Computed values

Compound	System	Theory	Remark	Second-order elastic constant C11 [GPa]	Second-order elastic constant C12 [GPa]	Second-order elastic constant C13 [GPa]	Second-order elastic constant C33 [GPa]	Second-order elastic constant C44 [GPa]
wurtzite-type Ga0.75Sc0.25N containing O at 6.25% of anion sites and charge-balancing cation vacancies at 2.08% of cation sites	stress-free, one quasi-random Ga35Sc12N45O3 cell, single domain	LDA	not checked against measurements	287	138	120	250	74
w-ZnO:Mg with Mg at 50% of cation sites	(0001) film at 0% biaxial strain, one quasi-random Zn24Mg24O48 cell, single domain	PBEsol	not checked against measurements	195	111	100	174	44